When HfCl4 adsorbed on a full inhibitor layer of butanethiol (bound by BuSH → C4H9S* + ½ H2; 6.1 per nm²), less one molecule per cell, on bare W(110) (1.48 nm² cell) is calculated with rev-vdW-DF2//r2SCAN+rVV10 (remark: not checked against measurements; the reference layer relaxed to a lower form), the adsorption energy for molecular (undissociated) adsorption, negative if favourable is -0.37 eV.
When H2O adsorbed on a full inhibitor layer of isopropanol (bound by iPrOH + OH* → C3H7O* + H2O; 5.0 per nm²) on a-HfO2 (6.7 OH/nm²) (1.19 nm² cell) is calculated with ωB97M-V//r2SCAN+rVV10 (remark: r2SCAN+rVV10 missed its lab check on layers' densities and losses; one patch of a glass that a learned potential made), the adsorption energy for molecular (undissociated) adsorption, negative if favourable is -0.81 eV.
When HfCl4 adsorbed on a full inhibitor layer of 1,2-ethanedithiol (bound by ethanedithiol → C2H5S2* + ½ H2; 6.1 per nm²) on bare Cu(111) (1.48 nm² cell) is calculated with optB88-vdW//r2SCAN+rVV10 (remark: not checked against measurements), the adsorption energy for molecular (undissociated) adsorption, negative if favourable is -0.82 eV.
When tricarbonyl(cycloheptatriene)molybdenum adsorbed on a full inhibitor layer of pyridine (bound by pyridine → C5H4N* + ½ H2; 4.5 per nm²), less one molecule per cell, on bare TiN(100) (1.78 nm² cell) is calculated with r2SCAN+rVV10 (remark: not checked against measurements; its electronic state is in doubt), the adsorption energy for molecular (undissociated) adsorption, negative if favourable is -0.62 eV.
We ran optB88-vdW//r2SCAN+rVV10 on MoO2Cl2 adsorbed on a full inhibitor layer of aniline (bound by aniline → C6H6N* + ½ H2; 4.0 per nm²) on Ru(0001)-(2×2)-O (0.25 ML, hcp sites) (1.76 nm² cell) (remark: not checked against measurements) and found that its adsorption energy for molecular (undissociated) adsorption, negative if favourable is -0.77 eV.
When tricarbonyl(trimethylenemethane)ruthenium adsorbed on a full inhibitor layer of octylphosphonic acid (bound by OctPO3H2 + OH* → PC8H18O3* + H2O; 4.1 per nm²) on amorphous SiO2 with 4.1 OH per nm² (1.45 nm² cell) is calculated with optB88-vdW//r2SCAN+rVV10 (remark: not checked against measurements; one patch of a glass that a learned potential made; the slab has a lower form), the adsorption energy for molecular (undissociated) adsorption, negative if favourable is -0.78 eV.